Calculated properties

Compound & System & Functional & Remark & Result \\
\hline
wurtzite gallium nitride & substitutional palladium on the gallium site (Pd$_{Ga}$) & DD-RSH-CAM & less sure for a partly filled d or f shell & (+/0) donor level above the valence band 0.70 eV; (+/0) donor level below the conduction band 2.93 eV; (0/−) acceptor level above the valence band 2.39 eV; (0/−) acceptor level below the conduction band 1.24 eV \\
an isolated pair of neutral Ti and Ta atoms & lowest electronic state found, the interaction energy over the bare nuclei's repulsion & scalar-relativistic r2SCAN & not checked against measurements & φ(r = 0.7 Å) 0.0191; φ(r = 0.8 Å) 0.0125; φ(r = 0.9 Å) 0.00826 \\
an isolated pair of neutral F and Mo atoms & lowest electronic state found, relative to the separate atoms & scalar-relativistic ωB97M-V & not checked against measurements & interatomic potential energy U(r) at r = 0.5 Å 767.4 eV; interatomic potential energy U(r) at r = 0.6 Å 425.2 eV; interatomic potential energy U(r) at r = 0.7 Å 234.1 eV; interatomic potential energy U(r) at r = 0.8 Å 131.9 eV; interatomic potential energy U(r) at r = 0.9 Å 76.55 eV; interatomic potential energy U(r) at r = 1 Å 45.19 eV \\
one Ta atom on free-standing monolayer h-BN with a six-atom hole (one ring) whose 6 rim atoms each carry one H & - & rev-vdW-DF2 on r2SCAN+rVV10 geometries & the same calculation in r2SCAN+rVV10 missed its lab check; a lower state that displaces an atom of the sheet isn't counted & E$_{ads}$ at the most favorable site, referenced to the isolated atom, positive for binding 1.55 eV; relative energy of the deepest site (zero: adatom on pristine sheet) -0.88 eV \\
pristine TiN(100) & RuO4 adsorbed on a full inhibitor layer of ethanethiol (bound by EtSH → C2H5S* + ½ H2; 5.0 per nm²), 1.78 nm² cell & transition-state theory on r2SCAN+rVV10 & not checked against measurements; the adsorbed precursor is ionized, so this holds only at about one per cell; with estimated vibrations & molecular desorption activation energy from the local Arrhenius slope at 250 °C 0.61 eV; log10(ν$_{des}$ / s⁻¹) for desorption of the intact molecule at 250 °C 15.4; lg(k$_{des}$/s⁻¹), molecular desorption, T = 150 °C 8.1; lg(k$_{des}$/s⁻¹), molecular desorption, T = 250 °C 9.6; lg(k$_{des}$/s⁻¹), molecular desorption, T = 350 °C 10.5 \\
tetragonal (P42/nmc) ZrO2 with N on 1.56% of the anion sites and F on 1.56% of the anion sites & stress-free, Zr32O62NF cell & r2SCAN+rVV10 & - & crystal density 6.082 g cm⁻³; effective frequency of the polar phonons 205 cm⁻¹ \\
the gas-phase dissociative electron attachment e⁻ + PtCl2(CO) → PtCl(CO)⁻ + Cl & - & PBE0-D3(BJ)//ωB97X-D3(BJ) & not checked against measurements & thermodynamic threshold energy at 0 K -0.92 eV \\
the gas-phase dissociative ionization e⁻ + AlMe(Me-amd) → Al(Me-amd) + CH3⁺ + 2 e⁻ & Me-amd: N,N'-dimethylacetamidinato & CCSD(T)//ωB97X-D3(BJ) & not checked against measurements & thermodynamic threshold energy at 0 K 11.81 eV \\